Calculated properties

LiAsF6·H2O (Imma) by r2SCAN meta-GGA -> stiffness coefficient c11 50.0 GPa, stiffness coefficient c12 17.7 GPa, stiffness coefficient c13 11.0 GPa, stiffness coefficient c22 66.2 GPa, stiffness coefficient c23 13.5 GPa, stiffness coefficient c33 34.6 GPa
Mo2 O12 Y5 (Pmn2_1) by r²SCAN+U -> stiffness coefficient c11 286 GPa, stiffness coefficient c12 128 GPa, stiffness coefficient c13 91.3 GPa, stiffness coefficient c22 277 GPa, stiffness coefficient c23 110 GPa, stiffness coefficient c33 238 GPa
As1 Mg3 N1 (P4/mbm) by r2SCAN meta-GGA -> volume per atom 15 Å3/atom
Ca4MgAu (F-43m) by r2SCAN meta-GGA -> ⟨V_Bader⟩(Ca) 20.5 Å³, ⟨V_Bader⟩(Mg) 56.2 Å³, ⟨V_Bader⟩(Au) 57.6 Å³
Ca1 Ir1 Ni1 P2 (I-4m2), 193Ir Mössbauer spectrum by r2SCAN meta-GGA -> Ir IS vs. Ir metal -0.44 mm/s
BaAgScSe3 (Pnma) by r²SCAN+rVV10 -> m_h* (∥ b) 0.30 mₑ, hole effective mass along the c axis 1.1 mₑ, effective hole mass parallel to a 1.6 mₑ
S8 Sc1 Sr3 Y3 (R-3m) by r2SCAN meta-GGA -> product of resistivity and electron mean free path along the least favourable axis 31.4 ×10⁻¹⁶ Ω m²
SrFe3Ge2 (P63/mmc) by r2SCAN meta-GGA -> V_zz(Sr) -2.94 ×10²¹ V/m², (V_xx − V_yy)/V_zz at the Sr site 0.00, size of the Sr NMR quadrupolar coupling C_Q 21.7 MHz, highest nuclear quadrupole resonance frequency of strontium 3.61 MHz, V_zz(Ge) 1.85 ×10²¹ V/m², (V_xx − V_yy)/V_zz at the Ge site 0.00
Na4 O12 Ti5 (C2/m) by r2SCAN meta-GGA -> calculated band-gap energy 3.4 eV
Mg1 Ni8 Y3 (R3m) by r2SCAN meta-GGA -> bulk modulus 130 GPa
B2 Mn1 V2 (Immm) by r2SCAN meta-GGA -> color coordinate L* 77, CIELAB red-green coordinate a* 4, CIELAB b* 1, CIELAB chroma 4
Rb2Al2Sb2O7 (P-3m1) by r²SCAN + SOC -> spin splitting of the valence band 0.00 meV, valence-band spin-splitting strength α_v 0.00 eV Å, CB spin splitting 0.00 meV, coefficient α of the linear-in-k spin splitting in the conduction band 0.00 eV Å